| compound | case | theory | remark | result |
|---|---|---|---|---|
| hydroxylated monoclinic ZrO2(-111), with 4.5 bridging OH per nm² | (ethylcyclopentadienyl)(pyrrolyl)ruthenium adsorbed, 1.33 nm² cell | transition-state theory on r2SCAN+rVV10 | not checked against measurements | molecular desorption activation energy from the local Arrhenius slope at 250 °C 1.55 eV; base-10 logarithm of the Arrhenius A factor for non-dissociative desorption in s⁻¹ at 250 °C 18.7; log10 of the molecular desorption rate constant in s⁻¹ at 150 °C 0.2; log10 of the molecular desorption rate constant in s⁻¹ at 250 °C 3.8; log10 of the molecular desorption rate constant in s⁻¹ at 350 °C 6.2; log10 of the molecular desorption rate constant in s⁻¹ at 450 °C 7.9 |
| aqueous cleavage of the Si-O bond of Si(OH)-O at a corner of the cube Si8O12, whose other corners bear H (a cluster model of SiO2) by OH⁻ | 1 M etchant, 3 more waters treated explicitly, associative channel | ωB97M-V/SMD//B3LYP-D4 | this method missed its lab check; the change with temperature is unreliable | free energy of activation ΔG_act (80 °C, max. rise from reactants or any prior minimum) 69.6 kJ mol⁻¹; base-10 logarithm of the per-bond Eyring rate in s⁻¹ at 80 °C and an etchant concentration of 1 mol L⁻¹ 2.6 |